Task: estimate the PBEsol+D3(BJ) result for orthorhombic InGaAlN$_3$ (Pmm2).
Answer: effective mass of electrons 0.15 mₑ

Task: estimate the MN15-L result for tetragonal Ag$_2$ZnSiTe$_4$ (I$\bar{4}$2m).
Answer: effective mass of electrons 0.11 mₑ

Task: estimate the PBEsol result for orthorhombic Mg$_3$HfTi$_2$Ir$_3$Al$_3$ (Imm2) (remark: doubtful).
Answer: effective mass of electrons 0.84 mₑ

Q: What does r2SCAN+rVV10 give for ZrRuI6 (P31m)?
A: The effective mass of electrons is 1.24 mₑ.

Q: What does PBEsol give for rhombohedral BaAsH (R3m)?
A: The effective mass of electrons is 0.39 mₑ.

Task: estimate the SOGGA result for Ba2AlNbO6 (Fm-3m) (remark: doubtful).
Answer: effective mass of electrons 0.92 mₑ

Q: What does LDA give for monoclinic KRbMgZn$_2$Se$_4$ (Cm)?
A: The effective mass of electrons is 0.18 mₑ.

Task: estimate the M11-L result for Cd5S3Te2 (I-4m2).
Answer: effective mass of electrons 0.16 mₑ

Task: estimate the PBEsol result for monoclinic Cu$_2$Sc$_2$SO$_3$ (Cm).
Answer: effective mass of electrons 0.88 mₑ

Task: estimate the rev-vdW-DF2 result for AsSCl (P63mc).
Answer: effective mass of electrons 0.48 mₑ

Q: What does rVV10 give for cubic TiIrZnAl (F$\bar{4}$3m) (remark: doubtful: the gap is so narrow that the bands may be inverted)?
A: The effective mass of electrons is 1.24 mₑ.

Task: estimate the r2SCAN result for monoclinic Pb$_6$SeTe$_5$ (C2/m) (remark: doubtful).
Answer: effective mass of electrons 0.15 mₑ